First-principles data

Calculations on CsZnCoH6 [P312] with SevenNet-0+D3(BJ) (machine-learned potential) yield a bulk elastic modulus of 25 GPa. Calculations on PtS2 [P63mc] with rev-vdW-DF2 yield a bulk elastic modulus of 51 GPa. Calculations on BaLiSeF [P4/nmm] with GGA-PBEsol yield a bulk elastic modulus of 45 GPa. Calculations on Nb8Pd [Fmmm] with GFN1-xTB (tight binding) yield a bulk elastic modulus of 100 GPa. With PET-OMat-S (machine-learned potential), we obtain for La2ScAg [I4/mmm] a bulk elastic modulus of 40 GPa. With r²SCAN, we obtain for SrSnHf2O6 [R3] a bulk elastic modulus of 74 GPa. Calculations on Mg6Te5Se [C2/m] with vdW-DF2 yield a bulk elastic modulus of 41 GPa. With SevenNet-0 (machine-learned potential), we obtain for Sr5Cd [P4/mmm] a bulk elastic modulus of 15 GPa. With EAM (force field), we obtain for Pd6AuCu [P4/mmm] a bulk elastic modulus of 181 GPa. With PET-OMAD-S+D3(BJ) (machine-learned potential), we obtain for ScSCl [Pmmn] a bulk elastic modulus of 38 GPa. With GGA-PBEsol, we obtain for LaLuO3 [P3m1] a bulk elastic modulus of 136 GPa. Calculations on CaUSi4 [C2/c] with SevenNet-0 (machine-learned potential) yield a bulk elastic modulus of 80 GPa. Calculations on Ni3Au2AgGe2 [Amm2] with PET-OMat-S (machine-learned potential) yield a bulk elastic modulus of 103 GPa. Calculations on NiCo2 [Fd-3m] with MACE-MPA-0 (machine-learned potential) yield a bulk elastic modulus of 211 GPa. With PET-OMAD-S (machine-learned potential), we obtain for W2Mo2P5As3 [Cm] a bulk elastic modulus of 172 GPa. With PET-OMat-S (machine-learned potential), we obtain for Chevrel-phase UMo6S8 a bulk elastic modulus of 89 GPa. With GGA-PBEsol, we obtain for In2AlP2As [Cm] (with the lattice vectors of In2GaP2As) a bulk elastic modulus of 69 GPa. Calculations on ordered ZnSe0.2Te0.8 [I-4m2] with CAM-B3LYP yield a bulk elastic modulus of 52 GPa. Calculations on PdNi4Ag [F-43m] with EAM (force field) yield a bulk elastic modulus of 145 GPa. Calculations on Sr2AuP [R3m] with GGA-PBEsol yield a bulk elastic modulus of 34 GPa. Calculations on ScInS2 [P-3m1] with SG4 yield a bulk elastic modulus of 53 GPa. Calculations on HgZn3Se3Te [P3m1] with Stillinger-Weber (force field) yield a bulk elastic modulus of 67 GPa. With MACE-MPA-0+D3(BJ) (machine-learned potential), we obtain for InAlO3 [R3c] a bulk elastic modulus of 173 GPa. With PET-OMat-S (machine-learned potential), we obtain for Fe7Ge [I4/mmm] a bulk elastic modulus of 136 GPa.